Simulation summary

cubic Cs₃AlF₆ [Fm3̄m, No. 225], under uniaxial strain of +1% in the [111] direction by r2SCAN meta-GGA (remark: without LO-TO splitting) => highest optical phonon frequency at Γ 564 cm⁻¹
rock-salt NbC, same cell size and shape as NbN by GGA-PBEsol (remark: without LO-TO splitting) => highest optical phonon frequency at Γ 594 cm⁻¹; vs expt.: unstrained NbC (Fm-3m): zone-centre TO phonon 17 THz (zone-centre optical mode, TO and LO not distinguished)
zinc-blende SnGe by r2SCAN+rVV10 (remark: without LO-TO splitting) => highest optical phonon frequency at Γ 240 cm⁻¹
trigonal scandium indium gallium oxide ScInGa₂O₆ [P3̄m1, No. 164] by SevenNet-l3i5 (machine-learned potential) (remark: without LO-TO splitting) => highest optical phonon frequency at Γ 630 cm⁻¹
PbSiP2 [R3m], at 4 GPa by PBE+D3(BJ) (remark: doubtful: the k-mesh, or the interpolation on it, may be too coarse; without LO-TO splitting) => highest optical phonon frequency at Γ 544 cm⁻¹
rhombohedral barium aluminum zirconium oxide BaAl₂ZrO₆ [R32, No. 155] by rigid-ion Morse (force field) (remark: without LO-TO splitting) => highest optical phonon frequency at Γ 866 cm⁻¹
cubic Be-Ni compound BeNi [Pm3̄m, No. 221] by GGA-PBE (remark: without LO-TO splitting) => highest optical phonon frequency at Γ 478 cm⁻¹
cubic cesium sodium scandium iodide Cs₂NaScI₆ [Fm3̄m, No. 225] by GGA-PBEsol (remark: without LO-TO splitting) => highest optical phonon frequency at Γ 210 cm⁻¹